corundum (Al2O3), substitutional copper on the aluminum site, total magnetic moment 2 μB for q = 0 and 1 μB for q = -1 / r2SCAN / configuration coordinate displacement ΔQ for the 0/-1 transition: 1.37 amu^½ Å / maximum atomic displacement between charge states 0 and -1: 0.10 Å
gaseous Nb(SH)3, name: tris(sulfanyl)niobium / G0W0@ωB97X-D3(BJ)//ωB97X-D3(BJ) (remark: not checked against measurements) / binding energy of occupied level 1 counted down from the HOMO, degenerate levels counted once: 8.0 eV / binding energy of occupied level 2 counted down from the HOMO, degenerate levels counted once: 8.1 eV / binding energy of occupied level 3 counted down from the HOMO, degenerate levels counted once: 9.7 eV / binding energy of occupied level 4 counted down from the HOMO, degenerate levels counted once: 10.1 eV / binding energy of occupied level 5 counted down from the HOMO, degenerate levels counted once: 10.5 eV / binding energy of occupied level 6 counted down from the HOMO, degenerate levels counted once: 10.9 eV
gaseous GeMe3(NMe2), name: (dimethylamino)trimethylgermane / binary-encounter-Bethe (BEB) theory on G0W0 levels//ωB97X-D3(BJ) (remark: this method missed its lab check) / maximum total EI cross section: 22.2 Å²
Si on Hf's site near the interface of monoclinic HfO2(001) on amorphous SiO2, site 5.8 Å inside monoclinic HfO2, counted from interface 1, coordinated to 7 O / HSE06 (remark: one site in one model; a metastable level; includes a wider rearrangement of the stack; involves a charge at which the stack's own anions bond to each other; its depth differs with its charge; this method missed its lab check; includes rebonding) / optical charge-transition level (+2 → +1) above E_V of m-HfO2: 5.47 eV / Franck-Condon relaxation energy in charge state +1 after the vertical transition from +2: 4.01 eV / configuration coordinate displacement ΔQ for the +2/+1 transition: 14.1 amu^½ Å
formation of IrHClI(CO)2 from IrCl(CO)2 and HI by gas-phase oxidative addition / ωB97X-D3(BJ) / partial charge on the product's iridium atom (Hirshfeld scheme): 0.17 e
bare β-Si3N4(0001), surface Si atom (bonded to 3 N, and to O of the adsorbate; 0.3 Å below the adsorbate-free surface's top heavy atom) beside intact adsorbed dicobalt hexacarbonyl tert-butylacetylene, coverage 0.67 per nm² / HSE06 ΔSCF on r2SCAN+rVV10 geometries (remark: its lab check passed, but had no case like this; the surface is metastable, as it has a lower form; partly dissociated, with a bond stretched by over 18%; at best metastable, as a reacted form is lower; a bond of the surface opens) / Si 2p3/2 BE (vs. E_vac of the adsorbate-free surface, one-point calibration to experiment): 107.62 eV / Si 2p3/2 CLS relative to the substrate component: 0.81 eV
4H-SiC (P63mc, no. 186), substitutional magnesium on the silicon site next to substitutional phosphorus on the carbon site, 4H polytype, charge +2, spin 3/2, on the quasi-cubic site of C and the quasi-cubic site of Si, about C3v symmetry, nucleus: C with 3 Si at 1.85 to 1.89 Å and 1 Mg at 2.09 Å, with the most spin, mean of 3 alike / r2SCAN on HSE06 geometries / spin density integrated over the atom's Voronoi cell: 0.521 electrons
N vacancy with added H near the Al2SiO5/GaN(0001) interface, Al2SiO5/GaN interface 2, nitrogen-polar (000-1) orientation of the GaN, 0.8 Å into the GaN / HSE06 (remark: one site in one model; its depth differs with its charge) / total spin magnetic moment (q = 0): 0.00 μB / closest-neighbor bond length of the H atom, to Si, charge state 0: 1.451 Å / q_IAO(H), charge state 0: -0.22 e
the aqueous conversion of [Zr(C5H8NO2)(OH)3(H2O)] (distorted octahedral, singlet, ligand bound by 1 amine N and 1 carboxyl O) to [Zr(C5H9NO2)(OH)4(H2O)] (octahedral, singlet, ligand bound by 1 carboxyl O, protonated at amine N), balanced by liquid water; ligand, in any protonation state: L-prolinate / PBE0-D3(BJ)/SMD//B3LYP-D4 with no outer waters (remark: not checked against measurements) / standard Gibbs energy difference (products − reactants) at 25 °C: 18.4 kJ/mol
hydrogen interstitial (H_i) in amorphous In-Ti oxide with In:Ti = 5:1, simulation cell of 155 atoms, sample ID 3, Fermi level at the conduction band bottom, energies vs. ½H2 / HISS (remark: a learned potential made the glass; not checked against measurements) / defect formation energy at the lowest-energy site, q = +1: -0.76 eV / formation energy E_f at the most favorable site for charge -1, with the -1 state restricted to the hydride: 0.44 eV / energy of formation at the most favourable site as a hydroxyl group with two neighbouring trapped electrons (charge -1): -0.28 eV
monoclinic (P21/c) Hf0.5Zr0.5O2 with Sc on 12.5% of the cation sites and W on 6.25% of the cation sites, stress-free, one quasi-random Hf13Zr13Sc4W2O64 cell / HSE06 (remark: not checked against measurements) / theoretical VBM–CBM gap (counting any defect levels): 3.9 eV
bare Ag(111) surface, ordered monolayer of the carboxylic acid C12H22O2 (R-COOH → RCOO* + ½ H2, R = undec-10-enyl), grafting density 5.56 molecules/nm², 2 per simulation cell / optB88-vdW on rev-vdW-DF2 geometries (remark: not checked against measurements) / per-molecule reaction energy ΔE_r (from the uncoated surface and gaseous reactant, ΔE_r < 0 favorable): -1.62 eV
single interstitial Rh atom in a-SrTiO3, net charge -1, Fermi energy at midgap, cell average over ground-state sites / PBEsol on r2SCAN geometries (remark: not checked against measurements; a learned potential made the glass) / E_sol (ref. bulk Rh): 3.12 eV / E_sol (ref. free Rh atom): -3.55 eV
bulk GaF3 (R-3c), etch reaction GaF3(s) + 2 N2H4(g) → GaF3(N2H4)2(g) / r2SCAN+rVV10 / overall reaction energy per atom removed: -0.03 eV
dissociation of adsorbed CH3CHCHC(CH3)O into adsorbed CH3CCHC(CH3)O and H on the Co/Si-terminated CoSi2(110) surface / r2SCAN+rVV10//rev-vdW-DF2 (remark: not checked against measurements) / Δ_rE for separately adsorbed species: -0.09 eV
wz-AlN:Ca,Zr with 16.7% Ca and 16.7% Zr as percentages of all cation sites, (0001) film, 0% biaxial strain, Al32Ca8Zr8N48 SQS cell, homogeneous polarization switching via the h-BN-like structure / r2SCAN (remark: not checked against measurements) / activation barrier for ferroelectric switching: 314.6 meV per formula unit / energy offset of the reversed-polarization state from the starting state, without dopant migration: -15.2 meV per formula unit / half the switched polarization along c: 111.2 μC/cm2
atomic H adlayer on the Si-terminated PtSi(011) surface, b < a < c setting, 10.1 H/nm² / RPBE on rescaled rev-vdW-DF2 geometries (remark: the same calculation in rev-vdW-DF2 missed its lab check on pure metals; metastable, as a structure with two adatoms bonded lies lower) / mean adsorption energy per H atom relative to gaseous ½ H2, negative if exothermic: -0.19 eV
GaSb (space group F-43m) doped with S to 1.1×10²¹ cm⁻³ (6.25% substitution of Sb), r2SCAN+rVV10-optimized lattice of the undoped material, ordered uncharged dopants / r2SCAN (remark: the same calculation in HSE06 missed its lab check) / optical effective mass change with SOC relative to the value without SOC (undoped host, rigid bands, equal electron count): 2 %
rutile TiO2 (P42/mnm, no. 136), substitutional iron on the titanium site, total magnetic moment 5 μB for q = -1 and 4 μB for q = -2 / HSE06 (remark: depends on the cell's size) / configuration coordinate displacement ΔQ for the -1/-2 transition: 2.86 amu^½ Å / maximum atomic displacement between charge states -1 and -2: 0.11 Å
(101) surface of α-cristobalite SiO2 with a single-silanol density of 4.9 nm⁻², etch step (*O)SiF(CH3)2 + HCl(g) → *OH + SiClF(CH3)2(g) (HCl breaking the last Si-O back bond), computational cell spanning 1.63 nm² in the surface plane / r2SCAN+rVV10 / slab HOMO energy vs. vacuum after reaction, with any gas-phase product removed: -8.30 eV / lowest unoccupied energy level of the slab relative to vacuum after the reaction step and removal of any gaseous product: -1.59 eV / dipole moment change Δμ_z per cell (z pointing out of the surface, after minus before the step, any volatile product removed): -0.31 e Å
Si-I, substitutional gold next to iron at an interstitial site, charge +1, spin 1, about Cs symmetry, nucleus: Si with 4 Si at 2.34 to 2.36 Å, 5.93 Å from the atom with the most spin / HSE06 (remark: may be spin-contaminated; the isotropic part lacks core polarization) / ²⁹Si principal hyperfine coupling constant (smallest in magnitude): 4.95 MHz / middle principal silicon-29 HFC value by magnitude: 5.39 MHz / largest-magnitude principal component of A(²⁹Si): 11.5 MHz
diamond (C), substitutional oxygen, total magnetic moment 0 μB for q = +2 and 1 μB for q = +1 / HSE06 (remark: such energies were too low in their lab check) / vertical emission energy for radiative capture of an electron by the defect in charge state +2: 4.13 eV / vertical photoionization energy for hole emission from charge state +2: 1.17 eV
a regular Si-O bond near the interface of Si4O5N2 on Si(001), 1.4 Å into the amorphous Si4O5N2 from interface 1, total charge 0, reaction: among the atoms of Si-O + H2O, a step that breaks O-H and forms Si-O and O-H / RPBE + transition-state theory with a kT/h prefactor (remark: one path at one site in one model; a more direct path may be much lower; not checked against measurements) / base-10 logarithm of the zero-point-corrected forward rate in s⁻¹ at 125 °C: -12.0 / base-10 logarithm of the zero-point-corrected forward rate in s⁻¹ at 400 °C: -1.6 / common logarithm of the zero-point-corrected back-reaction rate in s⁻¹ at 125 °C: 4.9 / common logarithm of the zero-point-corrected back-reaction rate in s⁻¹ at 400 °C: 8.4
a-In–Ga–Zn–O with cation ratio In:Ga:Zn = 2:3:1, O atom (bonded to 2 In and 1 Ga; 3.28 Å from the defect) at an O vacancy (charge +2; the missing O was bonded to 2 In and 2 Ga; nearest metals Ga at 2.4 Å, In at 2.5 Å, Ga at 2.6 Å, In at 2.9 Å and In at 3.6 Å) / HSE06 on r2SCAN geometries (remark: such values missed their lab check; a learned potential made the glass) / ¹⁷O quadrupolar coupling constant C_Q: 5.57 MHz